First-principles data

| crystal | symmetry | theory | result | measured |
|---|---|---|---|---|
| Ca3Al4O9 | Cmm2 | a calculation of effective masses (r2SCAN on HSE06's structure, without spin-orbit coupling) | magnitude of the exchange splitting of the conduction band edge 0.00 eV; energy separation to the next conduction band at the CBM 1.55 eV; minimum splitting between the top two valence bands near the VBM 0.00 eV; smallest principal effective mass of holes 6.78 m0; depth of the highest opposite-spin valence state below the valence band maximum 0.00 eV; energy separation to the next band at the valence band maximum 0.04 eV | - |
| triclinic Be6Ga8AlSi6B3N24 | #1 | a calculation of effective masses (r2SCAN on HSE06's structure, without spin-orbit coupling) | magnitude of the exchange splitting of the conduction band edge 0.00 eV; energy separation to the next conduction band at the CBM 0.69 eV; minimum splitting between the top two valence bands near the VBM 0.01 eV; smallest principal effective mass of holes 1.73 m0; largest principal effective mass of holes 7.09 m0; depth of the highest opposite-spin valence state below the valence band maximum 0.00 eV | - |
| orthorhombic SiC | #58 | a calculation of effective masses (r2SCAN on HSE06's structure, without spin-orbit coupling) | magnitude of the exchange splitting of the conduction band edge 0.00 eV; energy separation to the next conduction band at the CBM 0.83 eV; minimum splitting between the top two valence bands near the VBM 0.00 eV; smallest principal effective mass of holes 0.71 m0; largest principal effective mass of holes 1.79 m0; depth of the highest opposite-spin valence state below the valence band maximum 0.00 eV | SiC (6H, P63mc): hole mass 1 m_e (p-type, Hall measurements) |
| tetragonal CdSb2O4 | #135 | a calculation of effective masses (r2SCAN on HSE06's structure, without spin-orbit coupling) | magnitude of the exchange splitting of the conduction band edge 0.00 eV; energy separation to the next conduction band at the CBM 0.25 eV; minimum splitting between the top two valence bands near the VBM 0.00 eV; smallest principal effective mass of holes 1.48 m0; largest principal effective mass of holes 2.05 m0; depth of the highest opposite-spin valence state below the valence band maximum 0.00 eV | - |
| rhombohedral BN | #160 | a calculation of effective masses (r2SCAN on HSE06's structure, without spin-orbit coupling) | magnitude of the exchange splitting of the conduction band edge 0.00 eV; energy separation to the next conduction band at the CBM 0.33 eV; minimum splitting between the top two valence bands near the VBM 0.00 eV; smallest principal effective mass of holes 0.83 m0; largest principal effective mass of holes 1.29 m0; depth of the highest opposite-spin valence state below the valence band maximum 0.00 eV | - |
| trigonal ZnSiN2 | #156 | a calculation of effective masses (r2SCAN on HSE06's structure, without spin-orbit coupling) | magnitude of the exchange splitting of the conduction band edge 0.00 eV; energy separation to the next conduction band at the CBM 4.33 eV; minimum splitting between the top two valence bands near the VBM 0.00 eV; smallest principal effective mass of holes 1.28 m0; largest principal effective mass of holes 2.39 m0; depth of the highest opposite-spin valence state below the valence band maximum 0.00 eV | - |
| tetragonal Pb3O2(OH)2 | #114 | r2SCAN meta-GGA | magnitude of the exchange splitting of the conduction band edge 0.00 eV; energy separation to the next conduction band at the CBM 0.09 eV; minimum splitting between the top two valence bands near the VBM 0.00 eV; smallest principal effective mass of holes 1.48 m0; largest principal effective mass of holes 43.2 m0; depth of the highest opposite-spin valence state below the valence band maximum 0.00 eV | - |
| orthorhombic LiGa3O2N2 | #26 | a calculation of effective masses (r2SCAN on HSE06's structure, without spin-orbit coupling) | magnitude of the exchange splitting of the conduction band edge 0.00 eV; energy separation to the next conduction band at the CBM 2.04 eV; minimum splitting between the top two valence bands near the VBM 0.06 eV; smallest principal effective mass of holes 0.39 m0; depth of the highest opposite-spin valence state below the valence band maximum 0.00 eV; energy separation to the next band at the valence band maximum 0.14 eV | - |